First-principles data

Formula & Symmetry & System & Theory & Result & measured \\
\hline
PON & Cmcm & - & r2SCAN meta-GGA & theoretical density 3.98 g/cm^3; formation energy with respect to competing phases 247 meV per atom; E$_{coh}$ per atom 4.71 eV per atom & - \\
InW$_3$ & Pm-3n & - & r2SCAN meta-GGA & theoretical density 16.63 g/cm^3; formation energy with respect to competing phases 393 meV per atom; E$_{coh}$ per atom 6.18 eV per atom; total density of states (TDOS) at E$_F$ 0.40 per eV per atom & - \\
Cr$_5$O$_{12}$ & Pbcn & - & r²SCAN+U & theoretical density 3.12 g/cm^3; formation energy with respect to competing phases -7 meV per atom & - \\
Li2Ti3Bi2Te2 & P-3m1 & - & r2SCAN meta-GGA & theoretical density 6.48 g/cm^3; formation energy with respect to competing phases 100 meV per atom; E$_{coh}$ per atom 3.51 eV per atom; total density of states (TDOS) at E$_F$ 0.09 per eV per atom & - \\
GaCu$_2$ & P2$_1$/m & no spin & r2SCAN meta-GGA & theoretical density 8.72 g/cm^3; E$_{coh}$ per atom 3.64 eV per atom; total density of states (TDOS) at E$_F$ 0.265 per eV per atom & - \\
AlB2-type magnesium diboride & P6/mmm & - & r2SCAN meta-GGA & theoretical density 2.66 g/cm^3; E$_{coh}$ per atom 4.88 eV per atom; total density of states (TDOS) at E$_F$ 0.217 per eV per atom & density = 2.57 g/cm³ (hexagonal, 298 K), cohesive energy = 323.3 kcal/mol (derived from the formation enthalpy) \\
AlFeCu$_2$O$_5$ & Pna2$_1$ & - & r²SCAN+U & theoretical density 5.47 g/cm^3; formation energy with respect to competing phases 83 meV per atom & - \\
ZnSr$_2$I$_6$ & P2$_1$/c & - & r2SCAN meta-GGA & theoretical density 3.87 g/cm^3; E$_{coh}$ per atom 2.94 eV per atom & - \\
La2YCuO5 & R3m & - & r2SCAN meta-GGA & theoretical density 5.71 g/cm^3; E$_{coh}$ per atom 6.50 eV per atom & - \\
Mo$_4$MnCoNiB$_7$N$_7$Se$_2$S$_6$Cl$_6$ & P3 & - & r²SCAN+rVV10 & theoretical density 3.73 g/cm^3; formation energy with respect to competing phases 33 meV per atom; E$_{coh}$ per atom 5.38 eV per atom & - \\
ZrCaN$_2$ & R-3m & - & r²SCAN+rVV10 & theoretical density 5.02 g/cm^3; E$_{coh}$ per atom 6.28 eV per atom & - \\
MoBO3 & R-3c & - & r²SCAN+U & theoretical density 5.06 g/cm^3; formation energy with respect to competing phases -105 meV per atom & - \\
Rh2Sn6Ge & C2/m & - & r2SCAN meta-GGA & theoretical density 8.24 g/cm^3; formation energy with respect to competing phases 73 meV per atom; E$_{coh}$ per atom 4.01 eV per atom; total density of states (TDOS) at E$_F$ 0.27 per eV per atom & - \\
CuNb$_3$ & Pm-3n & - & r2SCAN meta-GGA & theoretical density 8.55 g/cm^3; formation energy with respect to competing phases 75 meV per atom; E$_{coh}$ per atom 5.73 eV per atom; total density of states (TDOS) at E$_F$ 1.29 per eV per atom & - \\
Fe$_6$LiGe$_4$ & R-3m & - & r2SCAN meta-GGA & theoretical density 7.27 g/cm^3; formation energy with respect to competing phases 0 meV per atom; E$_{coh}$ per atom 4.21 eV per atom; total density of states (TDOS) at E$_F$ 0.34 per eV per atom & Fe6LiGe4 (monoclinic, C2/m): density = 7.1 g/cm³ (directly measured, not X-ray density) \\
Sc2Fe3Ge2Si3 & P4/mnc & - & r2SCAN meta-GGA & theoretical density 5.79 g/cm^3; formation energy with respect to competing phases 85 meV per atom; E$_{coh}$ per atom 4.82 eV per atom; total density of states (TDOS) at E$_F$ 0.40 per eV per atom & - \\